Calculated properties

Crystal  Space group  Functional  Remark  Result
SnGeSi₂₂  P1  PBEsol  -  density 2.703 g/cm³; mean distance to the nearest neighbour 2.359 Å; lattice constant a 6.724 Å; lattice constant b 7.777 Å; lattice constant c 10.27 Å; mean distance from Ge to its 4 nearest neighbours 2.397 Å
GePb₃C₃Sn  Cm  PBEsol  -  density 8.648 g/cm³; mean distance to the nearest neighbour 2.284 Å; lattice constant a 7.793 Å; lattice constant b 7.734 Å; lattice constant c 6.635 Å; β of the conventional cell 125.4 °
CuAg₃O₂  R3̄m  PBE  -  density 6.740 g/cm³; mean distance to the nearest neighbour 1.965 Å; lattice constant a 6.997 Å; lattice constant c 7.306 Å; mean distance from Cu to its 2 nearest neighbours 1.819 Å; mean distance from Ag to its 2 nearest neighbours 2.112 Å
Co₂CrFe₃O₈  R3̄m  PBE  not the ground state  density 5.613 g/cm³; mean distance to the nearest neighbour 1.941 Å; lattice constant a 5.752 Å; lattice constant c 14.41 Å; mean distance from Fe to its 6 nearest neighbours 1.955 Å; mean distance from Cr to its 6 nearest neighbours 1.985 Å
AgAuCd₂Sb₂  P4̄m2  PBE  -  density 8.610 g/cm³; mean distance to the nearest neighbour 2.887 Å; mean distance from Au to its 8 nearest neighbours 2.893 Å; mean distance from Ag to its 8 nearest neighbours 2.893 Å
AlInSb2  P-4m2  r2SCAN  -  density 4.965 g/cm³; mean distance to the nearest neighbour 2.726 Å; mean distance from In to its 4 nearest neighbours 2.818 Å; mean distance from Al to its 4 nearest neighbours 2.695 Å
Al₅BN₆  P6̄2m  rev-vdW-DF2  -  density 2.688 g/cm³; mean distance to the nearest neighbour 1.694 Å; lattice constant a 5.271 Å; lattice constant c 5.899 Å; mean distance from B to its 3 nearest neighbours 1.521 Å; mean distance from Al to its 3 nearest neighbours 1.809 Å
ordered Sn₀.₇₅Ge₀.₂₅  P4̄m2  PBE  -  density 5.332 g/cm³; mean distance to the nearest neighbour 2.760 Å; mean distance from Ge to its 4 nearest neighbours 2.730 Å; mean distance from Sn to its 4 nearest neighbours 2.810 Å
ordered In₀.₆Ga₀.₄P₀.₄As₀.₆  Imm2  PBEsol  -  density 5.170 g/cm³; mean distance to the nearest neighbour 2.465 Å; lattice constant a 4.104 Å; lattice constant b 20.64 Å; lattice constant c 5.845 Å; mean distance from Ga to its 4 nearest neighbours 2.434 Å
Bi₃SbSn₄O₁₄  R3̄m  PBE  -  density 7.789 g/cm³; mean distance to the nearest neighbour 2.150 Å; lattice constant a 7.589 Å; lattice constant c 18.56 Å; mean distance from Bi to its 8 nearest neighbours 2.545 Å; mean distance from Sb to its 8 nearest neighbours 2.521 Å
Ga2SbP  P-4m2  PBEsol  -  density 5.041 g/cm³; mean distance to the nearest neighbour 2.459 Å; mean distance from Sb to its 4 nearest neighbours 2.593 Å; mean distance from P to its 4 nearest neighbours 2.414 Å
Ba₂WTeO₈  I4̄  PBEsol  -  density 5.973 g/cm³; mean distance to the nearest neighbour 1.967 Å; lattice constant a 5.645 Å; lattice constant c 12.46 Å; mean distance from W to its 4 nearest neighbours 1.798 Å